First-principles data

When orthorhombic ScSn2Y [Amm2, no. 38] is calculated with DFT-HSE06, the volume is 25.6 Å³ per atom.